rhombohedral GeTe, Cd_Ge
functional: DD-RSH-CAM
shortest Cd–Te separation, defect charge 0: 2.91 angstrom
displacement of Cd from the lattice site in charge state 0: 0.05 angstrom